Computed values

Crystal & Space group & Functional & Heat of formation [eV/atom] \\
\hline
rhombohedral ZrSnSe$_3$ & R$\bar{3}$, #148 & HSE06+D3 & -1.0 \\
hexagonal Mg$_2$AlB$_2$ & P$\bar{6}$m2, #187 & DFT (r2SCAN) & -0.1 \\
orthorhombic W$_2$BeB$_2$ & Immm, #71 & DFT (r2SCAN) & -0.3 \\
Dy3MgBi4 & R3m & DFT (r2SCAN) & -0.9 \\
orthorhombic VO$_2$F & P2$_1$2$_1$2$_1$, #19 & r2SCAN+rVV10 & -2.6 \\
Al4HfO8 & C2/m & hybrid DFT (HSE06) & -3.2 \\
triclinic CuScW$_2$O$_8$ & P$\bar{1}$, #2 & DFT (r2SCAN) & -2.4 \\
TiVO4 & Pmn21 & DFT (r2SCAN) & -3.0 \\
Cs2NaAlSb2 & Ibam & DFT (PBE) & -0.5 \\
cubic CsTlCl$_2$ & Fm$\bar{3}$m, #225 & r2SCAN+rVV10 & -1.8 \\
Ta2O4TeI & Cm & DFT (r2SCAN) & -2.3 \\
orthorhombic CsYBeSe$_3$ & Cmcm, #63 & hybrid DFT (HSE06) & -1.6 \\
cubic Na$_2$PdHg & F$\bar{4}$3m, #216 & DFT (r2SCAN) & -0.2 \\
Rb2MgS2 & Ibam & HSEsol & -1.4 \\
cubic ZrFe$_4$Pt & F$\bar{4}$3m, #216 & DFT (r2SCAN) & -0.3 \\
La3Ru4Sn4 & I-43m & DFT (r2SCAN) & -0.5 \\